Calculations on the reaction C6H11* + H2 → C6H12 + H* at a full inhibitor layer of 3-hexyne (bound by hexyne + H* → C6H11*; 2.7 per nm²) on amorphous MoO₃ with 4.1 OH/nm² (model of the native oxide on Mo) (slab cell with a surface area of 1.46 nm²) with r²SCAN+rVV10 (remark: this method missed its lab check on layers' densities and losses; one patch of a glass that a learned potential made) yield a transition-state energy relative to the adsorbed state of 1.77 eV, an apparent barrier (transition state vs. separated reactants) of 1.64 eV and a reaction energy between isolated reactants and isolated products of -0.11 eV.